DFT results

With LC-ωPBE-D3(BJ)/SMD//B3LYP-D4, we obtain for the aqueous cleavage of the Si-O bond of Si(OH)-O at a corner of the prism Si6O9, on the edge between its two triangles, whose other corners bear H (a cluster model of SiO2) by HF (extra explicit waters: 3, etchant: 1 M, mechanism: associative) (remark: this method missed its lab check) a reactant-complex free energy at 25 °C, referenced to the free reactants of 22.9 kJ/mol, a Gibbs energy of activation Δ‡G for TS1 measured from the isolated reactants (formation of the Si-F bond, 25 °C) of 48.7 kJ/mol, a Gibbs free energy of the first intermediate (adduct) relative to the separated reactants at 25 °C of 43.4 kJ/mol, a ΔG‡ of TS2 (2 H transfers) measured from the separated reactants at 25 °C of 61.8 kJ/mol, a Gibbs energy ΔG of the 2nd intermediate (addition complex) relative to the infinitely separated reactants at 25 °C of 59.2 kJ/mol and a TS3 free energy vs. free reactants (Si-O bond rupture, 25 °C) of 65.2 kJ/mol.
With LC-ωPBE-D3(BJ)/SMD//B3LYP-D4, we obtain for the aqueous cleavage of the Si-C bond of SiF3-CH2SiH3 (a cluster model of SiC or SiCO) by acid hydrolysis with H3O⁺ (3 further explicit waters, etchant at 1 mol/L, associative path) (remark: this method missed its lab check; probably too high, as the hydronium must stay beside the bond) a reactant-complex free energy at 25 °C, referenced to the free reactants of 39.5 kJ/mol, a Gibbs free energy of the intermediate (adduct) relative to the separated reactants at 25 °C of 66.8 kJ/mol, a Gibbs energy of the second transition state relative to the separated reactants (Si-O forms, Si-C breaks and 3 H transfers, 25 °C) of 180.9 kJ/mol and a Gibbs free energy of the product complex relative to the separated reactants at 25 °C of -17.3 kJ/mol.
Calculations on the aqueous cleavage of the Si-Si bond of Si(OH)3-SiH3 (a cluster model of silicon) by HF (2 further explicit waters, etchant at 1 mol/L, associative path) with r2SCAN-D4/SMD//B3LYP-D4 (remark: this method missed its lab check) yield a reactant-complex free energy at 25 °C, referenced to the free reactants of 12.8 kJ/mol, a G_rel of the 1st TS (Si–F formation with 2-fold H transfer, 25 °C, separated reactants as reference) of 46.3 kJ/mol, a Gibbs free energy of the intermediate (adduct) relative to the separated reactants at 25 °C of 40.4 kJ/mol, a ΔG‡ of TS2 for Si–Si scission with 2 H transfers at 25 °C, measured from the separated reactants of 77.2 kJ/mol and a Gibbs free energy of the product complex relative to the separated reactants at 25 °C of -116.7 kJ/mol.
Calculations on the aqueous cleavage of the Si-F bond of Si(OSiH3)2(OH)-F (a cluster model of fluorinated SiO2) by acid hydrolysis with H3O⁺ (extra explicit waters: 3, etchant: 1 M, mechanism: associative) with ωB97M-V/SMD//B3LYP-D4 (remark: this method missed its lab check; probably too high, as the hydronium must stay beside the bond) yield a reactant-complex free energy at 25 °C, referenced to the free reactants of 38.1 kJ/mol, a Gibbs energy of activation Δ‡G for TS1 measured from the isolated reactants (formation of the Si-O bond, 25 °C) of 65.6 kJ/mol, a Gibbs free energy of the intermediate (adduct) relative to the separated reactants at 25 °C of 62.7 kJ/mol, a Gibbs free energy of TS2 (Si–F bond cleavage with H transfer) relative to the separated reactants at 25 °C of 91.6 kJ/mol and a Gibbs free energy of the product complex relative to the separated reactants at 25 °C of 66.3 kJ/mol.
Calculations on the Si(NH2)2F-NHSiH3 + H3O⁺ acid hydrolysis reaction in water (Si–N cleavage, silicon nitride cluster model) (extra explicit waters: 4, etchant: 1 M, mechanism: associative) with PBE0-D3(BJ)/SMD//B3LYP-D4 (remark: this method missed its lab check) yield a reactant-complex free energy at 25 °C, referenced to the free reactants of -7.3 kJ/mol, a Gibbs energy of activation Δ‡G for TS1 measured from the isolated reactants (formation of the Si-O bond, 25 °C) of 15.4 kJ/mol, a Gibbs free energy of the first intermediate (adduct) relative to the separated reactants at 25 °C of -19.4 kJ/mol, a free energy of the H-transfer transition state TS3 relative to the isolated reactants at 25 °C of -24.3 kJ/mol, a Gibbs free energy change for forming the third intermediate (adduct) from the isolated reactants at 25 °C of -49.3 kJ/mol and a Gibbs free energy of the fourth transition state (Si-N bond cleavage) relative to the separated reactants at 25 °C of -19.0 kJ/mol.
Calculations on the aqueous cleavage of the Si-O bond of SiF3-OB(OH)3⁻ (a cluster model of borosilicate glass) by HF (3 further explicit waters, etchant at 1 mol/L, associative path) with ωB97M-V/C-PCM//B3LYP-D4 (remark: this method missed its lab check) yield a reactant-complex free energy at 25 °C, referenced to the free reactants of -0.1 kJ/mol, a Gibbs energy of activation Δ‡G for TS1 measured from the isolated reactants (formation of the Si-F bond, 25 °C) of 10.0 kJ/mol, a Gibbs free energy of the first intermediate (adduct) relative to the separated reactants at 25 °C of -22.4 kJ/mol, a ΔG‡(TS2, H transfer) measured from the separated reactants at 25 °C of -2.5 kJ/mol, a Gibbs energy ΔG of the 2nd intermediate (addition complex) relative to the infinitely separated reactants at 25 °C of -9.8 kJ/mol and a ΔG(TS3, Si–O formation) vs. separated reactants at 25 °C of -3.3 kJ/mol.
With LC-ωPBE-D3(BJ)/SMD//B3LYP-D4, we obtain for HF-promoted aqueous Si–Cl hydrolysis in Si(SiH3)3–Cl (a model cluster for Si after halogen etching) (extra explicit waters: 3, etchant: 1 M, mechanism: associative) (remark: this method missed its lab check) a reactant-complex free energy at 25 °C, referenced to the free reactants of 29.1 kJ/mol, a Gibbs free energy of the intermediate (adduct) relative to the separated reactants at 25 °C of 34.6 kJ/mol, a Gibbs free energy of TS2 (Si–Cl bond cleavage with H transfer) relative to the separated reactants at 25 °C of 35.6 kJ/mol and a Gibbs free energy of the product complex relative to the separated reactants at 25 °C of 24.6 kJ/mol.
With DLPNO-CCSD(T)/CBS//B3LYP-D4 plus ωB97M-V/SMD solvation, we obtain for the aqueous cleavage of the Si-Si bond of SiH2F-SiH3 (a cluster model of silicon) by HF2⁻ (3 further explicit waters, etchant at 1 mol/L, associative path) (remark: this method missed its lab check) a reactant-complex free energy at 25 °C, referenced to the free reactants of 29.6 kJ/mol, a Gibbs free energy of the first intermediate (adduct) relative to the separated reactants at 25 °C of 14.7 kJ/mol, a ΔG‡ of TS2 (Si–Si scission, 25 °C) measured from the separated reactants of 73.5 kJ/mol, a relative free energy of the bond-cleaved second intermediate bearing a new group on its center (25 °C, sum of isolated reactants set to zero) of 65.9 kJ/mol, a relative free energy ΔG of the bond-cleaved intermediate Int3 bearing a new group on the centre at 25 °C (separated reactants taken as zero) of 54.0 kJ/mol and a Gibbs free energy of the product complex relative to the separated reactants at 25 °C of -119.4 kJ/mol.